Rh2In3Sn (space group Fmm2) was studied in BEEF-vdW, where its cell volume per atom equals 20.8 Å³/atom.

Within DFT-PBEsol, Co3 N1 (space group P6322, no. 182) (-2.25% biaxial strain in the (11-20) plane) (remark: without LO-TO splitting) is found to have an ω_max(Γ) of 628 cm^-1.

Within SevenNet-0 (machine-learned potential), CsLuInF7 (space group Amm2) is found to have a cell volume per atom of 16.8 Å³/atom.

Within SevenNet-l3i5 (machine-learned potential), Au1 Ni1 Y1 Zn1 (space group R3m, no. 160) (on the lattice of YNiCuZn) is found to have a frequency of the lowest Γ-point optical mode (negative values denote imaginary frequencies) of 94.11 cm^-1.

Within MACE-MPA-0 (machine-learned potential), Ag1 Co7 (space group Fm-3m, no. 225) is found to have a cell volume per atom of 11.8 Å³/atom.

HfRuCoZn (space group F-43m) (on the lattice of HfRuCoAl) was studied in DFT-HSE06, where its N(E) within ~0.2 eV of E_F equals 0.846 states/eV per atom, its spin polarisation in the vicinity of the Fermi level equals -79.64 % and its largest local spin magnetic moment μ_spin equals 1.568 Bohr magnetons.

Ag3 Li1 Pd2 Y6 (space group I4mm, no. 107) was studied in DFT-PBEsol, where its K_0 equals 73 GPa.

Experimentally, SrF2 (Fm-3m) has a refractive index of 1.438 (at 589 nm, 298 K). Within G0W0+BSE, strontiofluorite (SrF2) is found to have a refractive index n at 589 nm with electron-hole interaction of 1.511.

Ge2 Hf1 O8 Pb1 (space group Cmmm, no. 65) (on the lattice of HfSnGe2O8) was studied in HSE06+BSE, where its refractive index n at 589 nm with electron-hole interaction equals 2.192.

Within WC, Cu1 In3 Pd2 (space group P4/mmm, no. 123) is found to have a N(E) within ~0.2 eV of E_F of 0.335 states/eV per atom.

Mg2 Pb1 Se3 (space group C2/m, no. 12) was studied in DFT (LDA), where its cell volume per atom equals 22.3 Å³/atom.

Within HSE06+D3(BJ), C1 Cl2 La2 (space group P-3m1, no. 164) (on the lattice of Gd2CCl2) is found to have a frequency of the lowest Γ-point optical mode (negative values denote imaginary frequencies) of -229.5 cm^-1.

As1 Ga1 In2 P1 Sb1 (space group P1, no. 1) was studied in r2SCAN-L, where its cell volume per atom equals 27.7 Å³/atom.

Within Hartree-Fock, Au2 Bi2 Cs1 K3 (space group Pm, no. 6) is found to have a K_0 of 13 GPa.

Within DFT-HSE06, Ag1 Pd5 S1 (space group P4/mmm, no. 123) (on the lattice of Pd5AgSe) is found to have a theoretical band gap of 0.00 eV.

At3 Ca1 Rb1 (space group P63/mmc, no. 194) was studied in HLE17, where its effective mass of electrons equals 1.07 m_0.

Cu2 Mo1 Ni1 (space group P4/mmm, no. 123) was studied in BLYP (remark: doubtful: it includes the strain energy of another functional's geometry), where its E_f equals 0.41 eV per atom.

Nb1 P2 Ti1 (space group P-3m1, no. 164) (on the lattice of TiWP2) was studied in SOGGA, where its frequency of the lowest Γ-point optical mode (negative values denote imaginary frequencies) equals 230.8 cm^-1.

Within AM05, As1 Ba1 Li1 (space group P-6m2, no. 187) is found to have an E_f of -0.92 eV per atom.

Ti3Cu2Al (space group P4/mmm) was studied in DFT-PBEsol, where its E_f equals -0.19 eV per atom.

spinel CdIn2O4 (space group Fd-3m, no. 227) (+1.2% biaxial strain in the (111) plane) was studied in DFT-r2SCAN, where its frequency of the lowest Γ-point optical mode (negative values denote imaginary frequencies) equals 85.88 cm^-1.

CaCu2O3 (space group Pmmn) was studied in DFT-PBEsol, where its cell volume per atom equals 12.1 Å³/atom.

Cd1 I4 Li2 (space group P-42m, no. 111) (+1.2% biaxial strain in the (001) plane) was studied in SevenNet-0 (machine-learned potential), where its cell volume per atom equals 39.1 Å³/atom.

Within DFT-PBEsol, Ge1 Si1 Sn2 (space group Imm2, no. 44) is found to have a K_0 of 56 GPa.

Within rSCAN, C2 Ge1 Si1 (space group Ama2, no. 40) (remark: doubtful: it includes the strain energy of another functional's geometry) is found to have an alloy formation enthalpy from the Ama2 parent compounds SiC and GeC of 50.4 meV per atom.

Within PBEsol+DMFT, B2 NiAl is found to have a largest long-lived d-shell local moment in the paramagnetic state of 0.057 Bohr magnetons, a max. d-shell μ_inst of 0.930 Bohr magnetons and a ratio of the quasiparticle effective mass to the band mass of 1.160.

Within DFT-HSE06, Al1 Co2 Si1 (space group Fm-3m, no. 225) (remark: without LO-TO splitting) is found to have an ω_max(Γ) of 373 cm^-1.

Within MACE-MPA-0 (machine-learned potential), Al2 B1 Ga2 N5 (space group Imm2, no. 44) is found to have an E_f of -0.84 eV per atom.

Within rVV10, Hg2 Pb1 Se1 Te2 (space group P3m1, no. 156) is found to have an E_f of -0.16 eV per atom.

Within PBEsol+D3(BJ), KGaF3 (space group P-1) is found to have an effective mass of electrons of 0.95 m_0.

Within DFT-HSE06, cubic perovskite CsTaO3 is found to have an a-axis lattice constant of 4.099 angstrom, a volumetric mass density of 8.726 g/cm³, an avg. NN distance r_NN of 2.219 angstrom and an average bond length from Cs to its 12 closest atoms of 2.898 angstrom.

CuSn2 (space group Fm-3m) (on the lattice of PdSn2) was studied in DFT-r2SCAN, where its Drude ħω_p (rms average over x, y and z) equals 8.804 eV and its bulk resistivity × MFP, directional mean equals 8.477 10⁻¹⁶ Ω m².